alpha-bismuth oxide (space group P2₁/c)
functional: r2SCAN
shortest distance between two atoms: 2.134 Å

C (space group Fd-3m), (110) surface, 3.8 Å film, hydrogen-capped
functional: HSE06@PBE
electron affinity: 0.9 eV

B20 NiSi (space group P213), Ir substituting for Ni, 1 in 16
functional: r2SCAN
lattice constant a: 4.483 Å
mean distance from the doped site to its 7 nearest neighbours: 2.462 Å
change in volume per atom: 1.271 %

Ca₄HfSn₃O₁₂ (space group P-1)
functional: LDA
volume: 12 Å³/atom

TaW₂N₃(11-20) surface (space group P-6m2), 5.8 Å thick layer
functional: PBE
density of states within about 0.2 eV of the Fermi level: 0.484 states/eV per atom

In₅GaSe₄S₂ (space group Cm), freestanding sheet, 2 monolayers
functional: rev-vdW-DF2
remark: doubtful
electron affinity: 4.9 eV

aluminum antimonide (space group F-43m), neutral antimony vacancy (V_{Sb}), 32-atom simulation cell, Al-rich chemical potentials
functional: SevenNet-l3i5 (machine-learned potential)
defect formation energy: 2.4 eV

BiSbS₂Te, freestanding sheet
functional: PBEsol
ionization energy: 6.0 eV

MoGeSi (space group I4mm), (100) surface, 6.6 Å film
functional: PBE
surface energy: 2.2 J/m2

PtHgSn (space group F-43m)
functional: PBEsol
lattice constant a: 6.409 Å
density: 12.98 g/cm³
mean distance to the nearest neighbour: 2.775 Å
shortest distance between two atoms: 2.775 Å

ThPd₄Al₈ (space group C2/m), neutral aluminum vacancy (V_{Al}) (10-fold site), 26-atom host supercell
functional: r2SCAN
mean outward shift of the defect site's first shell of neighbours: -0.043 Å
largest shift of a host atom: 0.125 Å

Fe2PtNi (space group Pmmm), (110) surface, 8.6 Å film
functional: PBE
net moment: 1.7 μB/atom

ordered Hf₀.₂₅Ti₀.₇₅S₂ (space group Cmmm)
functional: PBEsol
remark: doubtful: it includes the strain energy of another functional's geometry
energy of formation: -1.3 eV/atom

rock-salt BaSe (space group Fm-3m)
functional: PBEsol+SOC
theoretical band gap: 1.6 eV
measured: band gap = 3.42 eV (NaCl structure, 2 K, indirect, X-Gamma)

GaAlNAs(11-20) surface (space group P3m1), 7.1 Å thick layer
functional: MACE-MPA-0 (machine-learned potential)
surface energy: 0.2 J/m2

HfSTe, bismuth at the tellurium position (Bi_{Te}) in a sheet, 1-in-12 replacement
functional: PBEsol
remark: doubtful
substitution energy: 1.5 eV